| formula | symmetry | case | theory | result |
|---|---|---|---|---|
| WMoN₂ | No. 187 | +3.6% shear strain between [11-20] and [0001] | PBEsol | D(E) averaged from about 0.2 eV below to about 0.2 eV above EF 0.449 states/eV per atom |
| HfVSe₄ | - | nanosheet, +0.5% uniaxial strain along a shortest lattice vector | PBEsol | D(E) averaged from about 0.2 eV below to about 0.2 eV above EF 0.464 states/eV per atom; spin polarization near EF 74.77 %; largest local magnetic moment (spin contribution) 1.137 μ_B; energy relative to the unstrained structure 0.168 meV atom⁻¹; uniaxial membrane stress (negative in compression) 0.328 N/m |
| InBAs2 | P-4m2 | +3% biaxial strain in the (001) plane | PBEsol+D3(BJ) | D(E) averaged from about 0.2 eV below to about 0.2 eV above EF 0.038 states/eV per atom; energy relative to the unstrained structure 13.54 meV atom⁻¹; average of the two in-plane principal stresses (tension taken as positive) 3.689 GPa |
| HfMoN2 | P-6m2 | +0.75% biaxial strain in the (0001) plane | BLYP | D(E) averaged from about 0.2 eV below to about 0.2 eV above EF 0.644 states/eV per atom; Fermi velocity averaged over the Fermi surface 2.852 10⁵ m/s |
| cubic double perovskite SFMO | - | at 4.5 GPa | PBEsol | D(E) averaged from about 0.2 eV below to about 0.2 eV above EF 0.165 states/eV per atom; spin polarization near EF -99.67 %; largest local magnetic moment (spin contribution) 3.756 μ_B |
| SnSb₇ | No. 148 | - | PBE | D(E) averaged from about 0.2 eV below to about 0.2 eV above EF 0.475 states/eV per atom |
| ZrTaGe2 | Pmmm | - | r²SCAN | D(E) averaged from about 0.2 eV below to about 0.2 eV above EF 0.479 states/eV per atom; Fermi velocity averaged over the Fermi surface 6.137 10⁵ m/s |
| hcp copper | - | - | PBEsol | D(E) averaged from about 0.2 eV below to about 0.2 eV above EF 0.324 states/eV per atom; Fermi velocity averaged over the Fermi surface 9.686 10⁵ m/s |
| MoAg | No. 65 | -1% uniaxial strain along [001] | LAK | D(E) averaged from about 0.2 eV below to about 0.2 eV above EF 0.728 states/eV per atom; energy relative to the unstrained structure 0.400 meV atom⁻¹; applied uniaxial stress (σ > 0 for tension) -1.210 GPa |
| PbWS2Te2 | P3m1 | - | PBE | D(E) averaged from about 0.2 eV below to about 0.2 eV above EF 0.572 states/eV per atom |
| Mo₃Ru₃Co | No. 160 | +3% biaxial strain in the (0001) plane, other dimensions held | PBEsol | D(E) averaged from about 0.2 eV below to about 0.2 eV above EF 1.199 states/eV per atom; spin polarization near EF -14.36 %; largest local magnetic moment (spin contribution) 1.030 μ_B; energy relative to the unstrained structure 47.21 meV atom⁻¹; average of the two in-plane principal stresses (tension taken as positive) 16.71 GPa |
| VSnS₃Se | No. 156 | - | optB86b-vdW | D(E) averaged from about 0.2 eV below to about 0.2 eV above EF 0.456 states/eV per atom; spin polarization near EF 71.90 %; largest local magnetic moment (spin contribution) 1.168 μ_B |